Computed values

Experimentally, Ag (Fm-3m) has an electron–phonon coupling constant of 0.1 (empirical, from tunnelling, Tc and specific heat).
Task: estimate the r²SCAN result for Ag.
Answer: electron-phonon coupling constant λ 0.140 and electrons' mean free path at 300 K 49.34 nm

Task: estimate the GGA-PBEsol result for B2 CoAl.
Answer: electron-phonon coupling constant λ 0.063 and electrons' mean free path at 300 K 63.94 nm